{"formula": "Ca-doped polar orthorhombic Hf0.5Zr0.5O2 (Pca2₁) with Ca on 3.12% of cation sites and charge-compensating vacancies on 1.56% of O sites", "case": "(111) layer biaxially strained by 0%, one Zr16Hf15CaO63 quasirandom cell, no configurational averaging", "xc": "r2SCAN+rVV10", "mean Bader net atomic charge on calcium [e]": 1.58, "mean Bader net atomic charge on hafnium [e]": 2.73, "mean Bader net atomic charge on zirconium [e]": 2.69, "mean Bader net atomic charge on oxygen [e]": -1.36}
{"formula": "the reaction AlCpCl* → Al(Cp)* + Cl* on Al/Ir-terminated IrAl(110)", "xc": "optB88-vdW//rev-vdW-DF2", "remark": "this method puts whole depositions too far uphill", "reaction energy for separately adsorbed reactants and products [eV]": 0.62}
{"formula": "elementary step CHNH2* → CHNH* + H* on the Si-terminated (011) surface of MnP-type RhSi (axes b < a < c)", "xc": "harmonic transition-state theory on RPBE//rev-vdW-DF2", "remark": "the barrier may be too low, as DFT didn't follow the whole path", "log10(k_f/s⁻¹) at 200 °C": 6.4, "log10(k_f/s⁻¹) at 300 °C": 7.4, "log10(k_f/s⁻¹) at 400 °C": 8.2, "log10 of the reverse reaction rate per site in s⁻¹ at unit coverages and 300 °C": 7.2}
{"formula": "gaseous Mo(CO)3(PH3)⁻", "case": "doublet, anion of: tricarbonyl(phosphine)molybdenum", "xc": "ωB97X-D3(BJ)", "ZPE correction [eV]": 1.408}
{"formula": "Mn–Nb pair (neutral atoms, isolated)", "case": "lowest-energy state found, with respect to the isolated atoms", "xc": "scalar-relativistic PBE0", "remark": "not checked against measurements", "interaction energy ΔE_int at 1.2 Å [eV]": 29.78, "interaction energy ΔE_int at 1.3 Å [eV]": 15.70, "interaction energy ΔE_int at 1.4 Å [eV]": 7.615, "interaction energy ΔE_int at 1.5 Å [eV]": 3.272, "interaction energy ΔE_int at 1.6 Å [eV]": 1.027, "interaction energy ΔE_int at 1.8 Å [eV]": -0.758}
{"formula": "Zr5Sb3P", "sg": "P63/mcm, #193", "case": "structure optimized with r2SCAN", "xc": "HSE06", "Fermi velocity averaged over the Fermi surface [×10⁵ m/s]": 4.08}
{"formula": "amorphous InGaZnO4 of low density (5.24 g/cm³)", "case": "O atom (bonded to 3 In; 2.96 Å from the defect) at an O vacancy holding one H (charge -1; as H on metal; the missing O was bonded to 1 In and 2 Zn; nearest metals In at 1.7 Å, Zn at 1.8 Å, Zn at 1.9 Å, Zn at 2.5 Å and Zn at 3.2 Å)", "xc": "HSE06 on r2SCAN geometries", "remark": "such values missed their lab check; a learned potential made the glass; metals trap two of the electrons, and in HSE06 such forms are almost never as stable as charge +1", "¹⁷O quadrupolar coupling constant C_Q [MHz]": 5.29}
{"formula": "tetragonal (P42/nmc) ZrO2 with S on 6.25% of the anion sites", "case": "fully relaxed Zr32O60S4 supercell", "xc": "HSE06", "remark": "not checked against measurements; the tetragonal cell is distorted, and is tetragonal only on average", "one third of the trace of the optical dielectric tensor": 4.96}
{"formula": "formation of Ti(N(CH3)2)Cl3 and SiH3Cl from TiCl4 and SiH3N(CH3)2 by gas-phase ligand exchange", "xc": "PW6B95-D3(BJ)//ωB97X-D3(BJ)", "remark": "not checked against measurements", "Δ_rH(298 K) [kJ/mol]": -13.5}
{"formula": "amorphous mixed oxide of indium, gallium and zinc in the atomic proportions 2:1:3", "case": "Zn atom (bonded to 4 O; 3.63 Å from the defect) at an O vacancy (charge 0; the missing O was bonded to 2 In, 1 Ga and 1 Zn; nearest metals In at 1.9 Å, In at 2.2 Å, Ga at 2.4 Å, Zn at 3.0 Å and Zn at 3.4 Å)", "xc": "LAK on r2SCAN geometries", "remark": "such values missed their lab check; a learned potential made the glass; includes a lasting rearrangement of the glass; the sign means little, as η is near 1", "⁶⁷Zn quadrupolar coupling constant C_Q [MHz]": 13.1}
{"formula": "gas-phase dissociative electron attachment e⁻ + AlCl2(hfac) → AlCl2⁻ + hfac", "case": "hfac: hexafluoroacetylacetonato", "xc": "ωB97M-V//ωB97X-D3(BJ)", "remark": "not checked against measurements", "thermochemical reaction threshold ΔE(0 K) [eV]": 3.52}
{"formula": "amorphous mixed oxide of indium, gallium and zinc in the atomic proportions 3:1:1", "case": "O atom (bonded to 1 In, 2 Ga and 1 Zn; to 2 Ga and 1 Zn without the defect; 2.73 Å from the defect) at an O vacancy holding one H (charge -1; as H on metal; the missing O was bonded to 2 In and 1 Ga; nearest metals Ga at 1.9 Å, In at 2.2 Å, In at 2.5 Å, In at 3.5 Å and In at 3.7 Å)", "xc": "HSE06 on r2SCAN geometries", "remark": "such values missed their lab check; a learned potential made the glass; it may ionize in a larger cell; metals trap two of the electrons, and in HSE06 such forms are almost never as stable as charge +1; the sign means little, as η is near 1", "¹⁷O quadrupolar coupling constant C_Q [MHz]": 1.30}
{"formula": "clean Si(001)-(2×1) surface with a nearby Ge atom in the nearest equivalent top site without a bond to the reaction site", "case": "reaction GeH4(g) → GeH3* + H* (dissociative adsorption) at the two atoms of one dimer (bare Si and bare Si), 2.36 nm² surface cell", "xc": "HSE06-D3(BJ)//r2SCAN+rVV10", "remark": "not checked against measurements", "precursor-state adsorption energy before reaction (negative = bound) [eV]": -0.65, "product energy referenced to the separated reactants [eV]": -2.44}
{"formula": "gaseous AuI", "case": "name: gold monoiodide", "xc": "CCSD(T)//ωB97X-D3(BJ)", "remark": "not checked against measurements; probably a little low, as the bonds to iodine come out too short", "EA_v [eV]": 1.96, "E(neutral) − E(anion) at the anion's equilibrium geometry [eV]": 2.21}
{"formula": "vacancy-compensated La-doped Hf0.5Zr0.5O2 in the antipolar Pbca structure, 6.25% La on cation sites, 1.56% V_O on O sites", "case": "film constrained in plane to the (111) net of the polar phase, biaxially strained by +3%, own lowest-energy orientation, alloy modeled by one Hf15Zr15La2O63 SQS", "xc": "HSE06 on r2SCAN+rVV10 geometries", "remark": "not checked against measurements", "highest occupied energy level vs. that of the ferroelectric Pca2_1 film, aligned on the anions [eV]": -0.03, "CBO with respect to the polar Pca21 film, aligned at the anions [eV]": 0.31}
{"formula": "amorphous Al2O3 with 7.2×10¹⁴ OH/cm²", "case": "reaction [C4H12NSi]* + Mo(MeCp)(CO)2(NO) → [C4H12NSi]Mo(MeCp)(CO)(NO)* + CO (Mo(MeCp)(CO)2(NO) = dicarbonyl(methylcyclopentadienyl)(nitrosyl)molybdenum) at a full inhibitor layer of bis(dimethylamino)dimethylsilane (bound by SiMe2(NMe2)2 + H* → SiC4H12N* + C2H7N; 1.8 per nm²), less one molecule per cell,, 1.11 nm² supercell, gas pressure 10 Pa", "xc": "transition-state theory on ωB97M-V//r2SCAN+rVV10", "remark": "not checked against measurements; an unconfirmed saddle; one patch of a glass that a learned potential made; the slab has a lower form; with estimated vibrations", "log10 of the forward rate constant from the adsorbed state (s⁻¹) at 250 °C": -8.2}
{"formula": "wurtzite AlN(0001) film sandwiched between Hf-terminated HfN(111) electrodes under short-circuit conditions", "case": "8 cation layers thick, rock-salt HfN strained to match the film, abrupt interfaces, single domain", "xc": "PBEsol on r2SCAN+rVV10 geometries", "remark": "the same calculation in r2SCAN+rVV10 missed its lab check; includes any change in the interface's bonding", "ferroelectric modulation of the electron barrier height (polarisation away from minus towards the electrode) [eV]": -1.53}
{"formula": "SiOC(CF3)(CHC(CF3)(O)) surface species on Ru(0001)", "xc": "rev-vdW-DF2", "longest C–F bond in the adsorbed species [Å]": 1.38}
{"formula": "SiO2 on diamond(111)", "case": "O atom (bonded to 2 Si at 1.62 Å with an angle of 169°; 5.1 Å into the amorphous SiO2 from the interface) in a stack", "xc": "HSE06", "remark": "one small model of the interface", "q_O (IAO, ground state) [e]": -0.92}
{"formula": "the reaction (CH3)3CNH2* → (CH3)3CNH* + H* on N/Ti-terminated TiN(100)", "xc": "harmonic transition-state theory on rev-vdW-DF2", "remark": "this method missed its lab check on barriers", "log10(k_f/s⁻¹) at 200 °C": 2.9, "log10(k_f/s⁻¹) at 300 °C": 4.6, "log10(k_f/s⁻¹) at 400 °C": 5.8, "log10 of the reverse reaction rate per site in s⁻¹ at unit coverages and 300 °C": 9.0, "base-10 logarithm of the reactive sticking coefficient at 300 °C": -3.8}
{"formula": "ferroelectric Pca2_1 Hf0.5Zr0.5O2(001) film sandwiched between Mo(110) electrodes under short-circuit conditions", "case": "8 cation planes thick, ordered alloy, bcc Mo strained to fit the film, abrupt single-domain model, polarization counted from cubic fluorite, with 1/2 O added and 1/2 H added for each outermost cation at its top interface, polarized away from the top interface", "xc": "TASK on r2SCAN+rVV10 geometries", "remark": "not checked against measurements", "electric field in the film perpendicular to the interfaces (positive in the polarisation direction) [MV/cm]": -2.6}
{"formula": "bare Ir(111)", "case": "Cl atom (bonded to B) of intact adsorbed BCl3, coverage 0.98 per nm²", "xc": "PBEsol ΔSCF on r2SCAN+rVV10 geometries", "remark": "its lab check passed, but had no case like this; at best metastable, as a reacted form is lower", "chlorine 2p3/2 electron binding energy below the Fermi level after calibration against a single experimental peak [eV]": 198.52}
{"formula": "Si(100)-(2×1), with one H on each dimer atom", "case": "etch step (*Si)2(*SiH)SiH + H2O(g) + H2O(g) → (*Si)2SiH(OH) + *SiH2 + H2O(g) (H2O breaking the Si-Si dimer bond, with a second H2O as the proton's relay), 1.18 nm² cell", "xc": "transition-state theory on HSE06-D3(BJ)//r2SCAN+rVV10", "remark": "r2SCAN+rVV10 missed its lab check on barriers", "log10(k/s⁻¹) from the adsorbed state at 25 °C": -8.3, "log10(k/s⁻¹) from the adsorbed state at 250 °C": -0.5, "log10(k/s⁻¹) from the adsorbed state at 600 °C": 3.5}
{"formula": "O DB (two Al backbonds) + H near the a-Al2O3/ML-MoS2 interface", "case": "a-Al2O3 side of interface 1, d = 1.2 Å", "xc": "HSE06+D3(BJ)", "remark": "one site in one model; a lower structure may be missing; not checked against measurements", "binding energy (positive if bound) relative to interstitial H 6.5 Å into the amorphous Al2O3 (Fermi level at mid-gap of monolayer MoS2) [eV]": 1.62, "binding energy (positive if bound) relative to interstitial H 6.5 Å into the amorphous Al2O3 (Fermi level at the CBM of monolayer MoS2) [eV]": 1.62}